First-principles data

With r²SCAN ΔSCF on r²SCAN+rVV10 geometries, we obtain for a surface Si atom (bonded to H and 3 O; 1.4 Å below the adsorbate-free surface's top heavy atom) beside reacted SiH2I2 (split into HI2Si (on O) and H (on Si)) on surface of dried amorphous SiO2, with exposed Si atoms under strain and 1.4 free OH per square nanometre (coverage 0.69 per nm²) (remark: its lab check passed, but had no case like this; one small patch, and a learned potential made the glass; the surface is metastable, as it has a lower form; other products may be lower) a BE(Si 2p3/2) relative to E_vac of the surface prior to adsorption (single-line experimental calibration) of 108.47 eV, a XPS chemical shift of Si 2p3/2 from the substrate component of -0.34 eV, an initial-state component of the Si 2p3/2 binding energy shift with respect to the substrate line of -0.37 eV and a Si 2p3/2 XPS shift due to final-state effects, measured from the substrate's own peak of 0.03 eV.